Calculations on Cu5Sn4 in Imm2 with r²SCAN yield a bulk modulus K of 95 GPa.

Calculations on Sn5O6 in P2_1, monoclinic with r²SCAN yield a bulk modulus K of 23 GPa.

With r²SCAN, we obtain for Li3NaS2 in P2_1/m, monoclinic a bulk modulus K of 41 GPa.

With r²SCAN, we obtain for Cd4PdMg5Si10P20 in I-4, tetragonal a bulk modulus K of 77 GPa.

With r²SCAN, we obtain for beryllium carbide (Be2C) in Fm-3m, cubic a bulk modulus K of 207 GPa.

With r²SCAN, we obtain for AlSc2N in C2/c, monoclinic a bulk modulus K of 110 GPa.

With r²SCAN, we obtain for W2NbTa in Fm-3m, cubic a bulk modulus K of 250 GPa.

With r²SCAN, we obtain for Sn3AgSr in I4mm, tetragonal a bulk modulus K of 51 GPa.

With r²SCAN, we obtain for Co2Ni3P3 in I-4m2 a bulk modulus K of 174 GPa.

With r²SCAN+U+rVV10, we obtain for cupric nitrate (Cu(NO3)2) in P-1, triclinic a bulk modulus K of 14 GPa.

With r²SCAN+U, we obtain for Fe2Mn2Sr6O13 in P4/mmm, tetragonal a bulk modulus K of 135 GPa.

Calculations on MgAl28O42 in P3 with r²SCAN yield a bulk modulus K of 231 GPa.

With r²SCAN, we obtain for In2Cr3O12 in Ia-3d a bulk modulus K of 44 GPa.

With r²SCAN, we obtain for Ba3InO in Pm-3m a bulk modulus K of 34 GPa.

Calculations on Ti3Rh2Se7S in Cm, monoclinic with r²SCAN yield a bulk modulus K of 61 GPa.

Calculations on Cu4NaO5 in P-1, triclinic with r²SCAN yield a bulk modulus K of 91 GPa.